Calculated properties

We ran PBE0 on Mn2VPO7 (Cm) (remark: doubtful: it includes the strain energy of another functional's geometry) and found that its energy of mixing from Mn2V2O7 and Mn2P2O7 in the C2/m structure is -7.983 meV/atom.